Calculated properties

crystal, space group, system, theory, remark, substitution energy [eV]
fluorite PaO2, -, "substitutional zirconium on the protactinium site (ZrPa), 1 out of 8", PET-OMat-S (machine-learned potential), -, 1.16
Sc5IrZn4, P4/mmm, "substitutional magnesium on the scandium site (MgSc) (site 1 of 3), 1 out of 20", DFT-r2SCAN, -, 0.47
CaOBr, -, "Te substituting for Br in a sheet, 1 in 8", DFT-r2SCAN, -, 3.11
Ti3TaGa2N2, P3m1, "substitutional tungsten on the titanium site (WTi) (site 2 of 3), 1 out of 12", optB88-vdW, doubtful: it includes the strain energy of another functional's geometry, 2.26